Formula & Symmetry & Case & Theory & Remark & Result \\
\hline
AlPd2Ga & Cmcm & - & LDA (VWN) & - & density of electronic states g(E) within roughly 0.2 eV on either side of the Fermi level 0.347 states/eV per atom \\
KZn2BO3Cl2 & R32 & +1.5% biaxial strain in the (0001) plane, other dimensions held & SevenNet-l3i5 (machine-learned potential) & - & strain energy per atom 3.567 meV/atom; avg. in-plane stress (+ = tension) 1.723 GPa \\
ZrTaNb₂Ge₂ & #99 & - & r2SCAN-L & - & enthalpy of formation -0.5 eV per atom \\
Cs2AgF5 & P4/mmm & - & PBEsol & doubtful: it relaxed to a cell whose proportions differ from the given one's by over 8% & enthalpy of formation -2.0 eV per atom \\